1. Sn3PbS8 (R-3): HSE06 (remark: doubtful: the cell and its end members may not have kept one structure) energy of mixing from PbS2 and SnS2 in the Pa-3 structure -0.094 meV/atom